We ran r2SCAN on PBEsol geometries on silver atoms randomly occupying nickel lattice sites in nickel monosilicide in Pnma, No. 62 (24% of Ni sites, equivalent to 12.0 per 100 total lattice sites) and found that its approximate Ni share of the projected DOS at the Fermi level is 68 %, its approximate Si share of the projected DOS at the Fermi level is 23 % and its approximate Ag share of the projected DOS at the Fermi level is 9 %.